DFT results

r2SCAN gives Au3 Ba1 Bi3 in Pmmn, orthorhombic a highest Γ-point phonon frequency without LO–TO splitting of 112 cm^-1 and a frequency of the lowest-lying optical mode of -2 cm^-1.

r2SCAN predicts that Cl6 In1 V2 in P-31m, trigonal has a formation energy per atom of -1.53 eV per atom.

r2SCAN gives Ge1 Ni1 Tb1 in Pnma, orthorhombic an intrinsic resistivity at 300 K of 47.4 uOhm cm.

G0W0 with spin-orbit coupling gives BeSnAsP in Cc a calculated energy gap of 1.53 eV.